Computed values

HSE predicts that the Mg–Zn complex (Mg_Ga–Zn_Ga) in gallium nitride (GaN) (charge 0, spin 1, about Cs symmetry, nucleus: Ga with 4 N at 1.92 to 1.95 Å, 1.92 Å from the atom with the most spin, mean of 2 alike) (remark: probably depends on the cell's size; the isotropic part lacks core polarization) has a smallest-magnitude principal value of the ⁶⁹Ga hyperfine tensor of -52.5 MHz, a ⁶⁹Ga A-tensor eigenvalue of intermediate magnitude of -52.9 MHz and a ⁶⁹Ga A-tensor eigenvalue of largest magnitude of -54.0 MHz.